Computed values

Crystal; Space group; Case; Functional; Remark; Result
3R beta-CuCNS; R3m; Sn substituting for Cu, 1 in 8; TM; doubtful: differences from other cells or methods may come from unequal k-meshes, smearings or other settings; largest local magnetic moment (spin contribution) 0.330 μ_B
tetragonal Pb6SSe3Te2; P4mm; neutral selenium-on-tellurium antisite (site 1 of 2), 24-site supercell, all Δμ = 0 relative to the elemental phases; HSE06; -; energy of formation -0.34 eV
cubic RhSr2 (111); Fm-3m; film 8.3 angstroms in thickness; HISS; -; workfunction 2.36 eV
tetragonal Ti5Zr2N7; I4/mmm; tungsten atom occupying a titanium lattice site (site 3 of 3), W doping level: 10%; HISS; -; N(E) within ~0.4 eV of E_F 0.280 states/eV per atom
SnTi2; -; (10-10) thin film, about 8 Å thick, with gallium in place of the outermost tin; LDA (VWN); -; net magnetization 0.00 μB per atom
monoclinic Cr3N2; C2/m; oxygen atom occupying a nitrogen lattice site (site 2 of 3), site fraction 1/18; GGA-PBEsol; -; substitutional energy -0.57 eV
SiSn; P4322; (001) surface, 11.9 Å film, hydrogen-capped; HSE06; -; calculated VBM–CBM gap 1.57 eV
KNaTa2O6; Amm2; neutral O vacancy (2-fold site), 40-atom cell, from the pure elements; r²SCAN+D3(BJ)-ATM; -; energy of formation 6.34 eV